Simulation summary

Compound; Space group; Method; ΔE relative to the Pna21 configuration [meV/atom]
SnZnN2; #29; LDA; 78.20
AlCsSiO4; #5; SevenNet-l3i5 (machine-learned potential); 15.07